Crystal; Symmetry; Theory; β (conventional cell) [°]; min. Ge–1NN distance [Å]; Maximum first-shell Ge–neighbour separation r_max [Å]
monoclinic Cu4GeSe8SnZn2; #5; hybrid DFT (HSE06); 90.01; 2.404; 2.405